First-principles data

formula; symmetry; system; functional; electronic density of states near the Fermi level (within about 0.2 eV) [states/eV per atom]
VW2Si6; Immm; (001) surface, 9.5 Å film; DFT-PBE; 0.524
TiVWN₃; Amm2; -; DFT (LDA); 0.171